Calculated properties

compound & symmetry & system & observed & functional & remark & result \\
\hline
Zr3Ti3Sn2Pb & P-62m & - & - & PET-OMat-S (machine-learned potential) & - & softest optical mode frequency at q = 0 (negative if unstable) 77.28 cm^-1 \\
Al1 Cd2 O8 Sc3 & R-3m & - & - & r2SCAN meta-GGA & - & volume 12.4 Å³/atom \\
chromium diarsenide & Pnnm & all spins aligned parallel & - & HSE12s & - & net spin moment 1.00 μ_B/atom \\
Ag8 Cu2 Mn1 & C2/m & - & - & PET-OMat-S (machine-learned potential) & - & Hill shear modulus 27.02 GPa; polycrystalline Young's modulus (Hill) 73.93 GPa; Poisson's ratio (Voigt–Reuss–Hill average) 0.368; longitudinal wave velocity of the polycrystalline aggregate 3.681 km/s; isotropic aggregate V$_{S}$ 1.681 km/s; Debye temperature (elastic) 221.6 K \\
As4 La2 Mn1 Pt3 & P-4m2 & ferromagnetic configuration & - & GGA-PBEsol & - & E$_{f}$ -0.88 eV per atom \\
YMn2SnSi & I4mm & - & - & rMS-RPBEl & not the ground state; doubtful: it includes the strain energy of another functional's geometry & E$_{f}$ -0.40 eV per atom \\
Mg2Hg2ZnSe5 & Imm2 & - & - & GGA-PBEsol & doubtful & average high-frequency dielectric constant 8.523; isotropically averaged refractive index n(λ → ∞) 2.919 \\
Al1 Ga2 In1 Sb4 & Aem2 & - & - & rSCAN & doubtful: it includes the strain energy of another functional's geometry & E$_{f}$ -0.25 eV per atom \\
α-carbon monoxide & - & - & C11 = 2.41 GPa (α, 61 K, ultrasonic), C12 = 1.44 GPa (α, 61 K, ultrasonic) & PBEsol+D3 & - & stiffness matrix element C11 -4.03 GPa; stiffness matrix element C12 7.05 GPa; stiffness matrix element C44 1.70 GPa \\
Cd1 O4 Ti1 V1 & Cm & - & - & WC & - & density of states within about 0.2 eV of the Fermi energy 0.359 states/eV per atom; spin polarization P close to the Fermi level 41.98 %; largest atomic spin magnetic moment 2.097 Bohr magnetons \\
Mn3 Nb2 Zr1 & I4/mmm & - & - & MACE-MPA-0 (machine-learned potential) & without LO-TO splitting & maximum zone-center phonon frequency (no LO-TO splitting) 244 cm^-1 \\
Au2 K1 P1 & I-42d & -1.5% equibiaxial strain in (001) & - & r2SCAN meta-GGA & - & calculated E$_{g}$^dir 1.013 eV \\
In2B2P3As & P3m1 & - & - & RPA@r2SCAN & - & E$_{f}$ 0.05 eV per atom \\
C$_{7}$H$_{8}$S & P2$_{1}$ & - & - & r2SCAN+D3(BJ) & - & hole effective mass (harmonic mean over directions) 5.193 m₀ \\
C$_{6}$H$_{6}$F$_{8}$O$_{6}$ & C2/c & pressurized to 1 GPa & - & HSE06+D3(BJ) & - & calculated band gap 6.52 eV \\
La6As2P3Te & C2/m & - & - & MACE-MPA-0 (machine-learned potential) & - & incompressibility 66 GPa \\